TiSnS4, (110) thin film, about 8 Å thick (on the ordered crystal's own axes), with Te for the outermost S
functional: DFT-HSE06
calculated Eg (direct): 0.772 eV

VW2Si6 (space group C2/m)
functional: DFT-PBEsol
DOS within ~0.2 eV of EF: 0.317 states/eV per atom
arithmetic mean of the Voigt and Reuss shear moduli: 173.5 GPa
Hill-averaged Young's modulus: 411.0 GPa
ν_VRH: 0.184
polycrystalline longitudinal sound velocity: 7.360 km s⁻¹
polycrystalline transverse sound velocity: 4.580 km s⁻¹

potassium fluorohafnate (K2HfF6) (space group C2/c)
functional: DFT-PBE
volume per atom: 15.1 Å3/atom

cadmium(II) oxide (CdO) (space group F-43m), (110) facet, 3.6 Å film
functional: PBE+D3(BJ)
ionization energy: 5.70 eV

arsenic(III) selenide (As2Se3) (space group C2/m), nanosheet, 4 layers
functional: PBE+D4
electron affinity (EA): 4.47 eV

CaC2-type lanthanum carbide(110) slab, 8.4 Å film
functional: DFT-PBE
work function: 2.45 eV

CdMnCl4 (space group C2/m), sheet, 2 layers
functional: rev-vdW-DF2
ionization energy: 6.54 eV

CaCO, (100) thin film, about 9 Å thick, with B for the outermost C
functional: DFT (LDA)
work function: 2.75 eV

Ga5P2As2Sb (space group R3m)
functional: DFT-PBE
frequency of the lowest Γ-point optical mode (negative values denote imaginary frequencies): 36.98 cm-1

Na2TaNbO6 (space group R3)
functional: DFT-PBE
remark: doubtful
hole effective mass (harmonic mean over directions): 3.384 mₑ

PtNiGe(100) slab (space group Pmmn), 7.0 Å film
functional: DFT-PBEsol
work function: 4.87 eV

zirconium mononitride (ZrN) (space group P63/mmc), (10-10) facet, 8.2 Å film
functional: DFT-PBE
remark: doubtful: it includes the strain energy of another functional's geometry
surface energy per unit area: 2.27 J m-2

CoFe(100) slab (space group Cmmm), 5.6 Å film
functional: DFT-PBE
remark: doubtful: it includes the strain energy of another functional's geometry
surface energy per unit area: 2.78 J m-2

TiReSi (space group P-62m), neutral Re_Si defect (6-fold site), 27-atom cell, from the pure elements
functional: DFT-r2SCAN
defect formation energy: 3.90 eV

ordered Ga0.5Al0.5N(11-20) slab (space group P3m1), 4.8 Å film
functional: DFT-PBE
ionization energy: 5.43 eV

InAlB4N6 (space group Cm)
functional: DFT-PBEsol
E_form: -0.76 eV atom⁻¹